Computed values

Task: estimate the r²SCAN shifted to the HSE06 gap result for Na2AlF5 [Cmcm].
Answer: long-wavelength refractive index 1.30, high-frequency dielectric constant 1.69, RI at 589 nm 1.30, Δn (long-wavelength limit) 0.001, birefringence value (Δn) at λ = 589 nm 0.001 and constringence 120

Task: estimate the r2SCAN result for Rh3InNa4O8 [R-3m].
Answer: distance between the nearest rhodium and oxygen atoms 2.08 Å, distance between the nearest indium and oxygen atoms 2.17 Å and distance between the nearest sodium and oxygen atoms 2.32 Å

Q: What does r2SCAN give for TlLi2 [Cmcm]?
A: The bare plasma frequency ω_pl is 5.66 eV, the rms band velocity at the Fermi level is 9.20 ×10⁵ m/s, the ρλ is 14.7 ×10⁻¹⁶ Ω m², the ħω_p,min is 4.62 eV, the ħω_p (max) is 6.57 eV and the resistivity × MFP along the best axis is 11.4 ×10⁻¹⁶ Ω m².

Task: estimate the r2SCAN result for Pb5Cu(SeO3)4Cl4 [C2/c].
Answer: electron occupation of the 6s subshell per lead atom 1.9, occupied Pb 6s band centre relative to the VBM -5.84 eV, electron occupation of the 6p subshell per lead atom 0.9, occupied Pb 6p band centre relative to the VBM -3.39 eV, electron occupation of the 3d subshell per copper atom 9.2 and occupied Cu 3d band centre relative to the VBM -2.18 eV

Q: What does r2SCAN give for Au5RhLa8 [I-4]?
A: The mean Bader atomic volume of lanthanum is 24.7 Å^3, the mean Bader atomic volume of rhodium is 30.8 Å^3 and the mean Bader atomic volume of gold is 35.4 Å^3.

Task: estimate the r2SCAN result for Bi2AlTi6 [P-62m].
Answer: CIE 1976 lightness 74, a* (CIELAB colour) 1, colour coordinate b* -3 and CIELAB chroma 3

Q: What does r2SCAN give for Sn2NaKF6 [R3]?
A: The conduction-band effective mass is 0.76 m₀.

Task: estimate the r²SCAN+rVV10 result for VTi2Na3Te6 [C2/m].
Answer: volume per atom 26.3 Å³ per atom

Q: What does r2SCAN give for Sc4GeN2S [P-6m2]?
A: The volume per atom is 14.9 Å³ per atom.

Task: estimate the r²SCAN+rVV10 result for C24H18Cl4N2O8 [P-1].
Answer: N-site V_zz 1.90 ×10²¹ V/m², nitrogen electric field gradient (EFG) asymmetry parameter 0.99, modulus of the nitrogen nuclear quadrupole coupling e²Qq/h 0.940 MHz and highest N NQR frequency 0.937 MHz

Q: What does r2SCAN give for Na2N2F [R-3m]?
A: The magnetization M is 0.07 μ_B/atom.

Task: estimate the r²SCAN+rVV10 shifted to the HSE06 gap result for C6H6N2O4 [Pc].
Answer: direct absorption onset at α = 1 μm⁻¹ 4.82 eV, calculated absorption onset energy minus bandgap 0.08 eV, direct absorption onset at α = 10 μm⁻¹ 4.82 eV, linear absorption coefficient (direct transitions, 589 nm) 0.00 per μm and ideal solar cell efficiency for a 0.5 μm thick absorber with direct absorption only 0.0 %

Task: estimate the HSE06 result for TbN [Fm-3m] (remark: 4f levels left out).
Answer: calculated energy gap 0.79 eV

Task: estimate the r²SCAN+U result for CeAg2CsBr6 [R3].
Answer: μ_0M 0.034 T

Q: What does r2SCAN give for BaNbB2O6 [R-3]?
A: The maximum sphere-projected spin moment is 0.49 μ_B.

Task: estimate the r²SCAN+rVV10 result for LiC12 [P6/mmm].
Answer: unscreened free-electron (Drude) plasma energy 4.87 eV, smallest principal value of unscreened ħω_p 2.35 eV, ħω of the lowest plasmon 6.59 eV, plasmonic quality factor −ε_1/ε_2 at 633 nm 0.23, solar energy absorption of an opaque layer 51 % and light transmittance τ_v of a 10 nm layer 79 %